Simulation summary

HISS predicts that the (112̄0) MnNiF₆ surface (space group No. 148) (film thickness 9.9 Å) has an electron affinity of 9.00 eV.

PET-OMAD-S (machine-learned potential) predicts that a neutral Y vacancy (site 2 of 2) in YIn3 (space group C2/m) (36-atom cell, In-rich) has a defect formation enthalpy ΔH_f of 0.27 eV.

HISS gives Zr₂GaC (space group No. 166) a calculated band gap of 0.00 eV.

r2SCAN+D4+SOC gives the (10-10) surface of LaAu2In (space group P63/mmc) (12.5 Å film) an E_vac − E_F of 3.44 eV.